formula, space group, theory, result
BaCdSr2Te4, P2/m, B1WC, theoretical smallest valence-to-conduction band gap at the same k-point 1.464 eV
InLiNiZr, P-43m, PBEsol, bulk modulus B 92 GPa